Simulation summary

## triclinic HfN₄Sr₄ in P1̄
r2SCAN meta-GGA results
total magnetic moment per atom: 0.00 μ_B/atom

## orthorhombic C₂N₂O in Pbcn
r2SCAN meta-GGA results
total magnetic moment per atom: 0.00 μ_B/atom

## cubic BaK₃Nb₄O₁₂ in Im3̄m
r2SCAN meta-GGA results
total magnetic moment per atom: 0.00 μ_B/atom

## tetragonal PrRbSe₄ in P4/nbm
r2SCAN+rVV10 results
remark: 4f moments left out
total magnetic moment per atom: 0.00 μ_B/atom

## orthorhombic La₂O₅Ti
HSE06 hybrid DFT results
total magnetic moment per atom: 0.00 μ_B/atom

## SrZrTeO6 in P312
HSE06 hybrid DFT results
total magnetic moment per atom: 0.00 μ_B/atom

## cubic MgO₈Ti₅ in F4̄3m
r2SCAN meta-GGA results
total magnetic moment per atom: 0.00 μ_B/atom

## triclinic AlGaIn₂SiTe₄ in P1
r2SCAN+rVV10 results
total magnetic moment per atom: 0.00 μ_B/atom

## rhombohedral CN₂ScTa₂ in R3̄m
revTPSS results
total magnetic moment per atom: 0.00 μ_B/atom

## tetragonal BaSeSn₂Te₂ in I4/mmm
r2SCAN+rVV10 results
total magnetic moment per atom: 0.00 μ_B/atom

## orthorhombic InO₃Sb in Pnma
r2SCAN+rVV10 results
total magnetic moment per atom: 0.00 μ_B/atom

## Ni7O8 in Fm-3m
r2SCAN+U results
total magnetic moment per atom: 0.00 μ_B/atom